Ni2FeSn (Fm-3m) by GGA-PBE -> V/N 13.6 A^3/atom
monoclinic Tl4RbCl5 (P21, #4) by r2SCAN+rVV10 -> heat of formation -1.39 eV per atom
elpasolite LuNaCs2F6 by PBE0 -> calculated E_g^dir 9.62 eV, theoretical density 5.15 g/cm3, decomposition energy (negative if stable) -24 meV/atom
monoclinic TiHfCa2O6 (P21/c, #14) by r2SCAN meta-GGA -> magnetic moment 0.00 μB per atom
orthorhombic BeHF (Cmce, #64) by r2SCAN+rVV10 -> magnetic moment 0.00 μB per atom
hexagonal Ni3TaB4 (P63/m, #176) by GGA-PBE -> theoretical density 9.17 g/cm3, decomposition energy (negative if stable) 61 meV/atom, cohesive energy E_c 6.31 eV per atom, D(E_F) 0.56 per eV per atom
rhombohedral ReTlF6 (R-3m, #166) by r2SCAN meta-GGA -> theoretical density 6.33 g/cm3, decomposition energy (negative if stable) -39 meV/atom, cohesive energy E_c 4.19 eV per atom
KCoF3 (Pm-3m) by a study of an altermagnet's splitting in HSE06 (with r2SCAN+U's k-mesh correction) -> average altermagnetic splitting ⟨ΔE⟩ from HSE06 0.001 eV